DFT results

* GaSnI$_2$Cl in Cmcm, No. 63: r2SCAN+rVV10 mean atomic volume 34.0 A^3/atom
* Rb2MnBr2Cl2 in Immm: r2SCAN+U+rVV10 density of states effective mass for electrons 0.79 m0, effective DOS N$_c$ (T = 300 K) 1.8e+19 per cm³, separation between the lowest conduction band and the next one of the same spin 0.40 eV, effective hole mass 1.6 m0, m*$_{DOS}$,h 3.9 m0, VB effective density of states at 300 K 2e+20 per cm³